{"formula": "an O vacancy with added NH near the interface of amorphous Al2O3 on amorphous SiO2", "case": "1.2 Å into the amorphous Al2O3 from interface 1", "xc": "HISS", "remark": "one site in one model; a metastable level in HSE06; the passivant doesn't stay bonded at the defect; the same calculation in HSE06 missed its lab check", "transition level above valence band of amorphous Al2O3 (+2/+1) [eV]": 1.90, "transition level above valence band of amorphous Al2O3 (+1/0) [eV]": 1.82}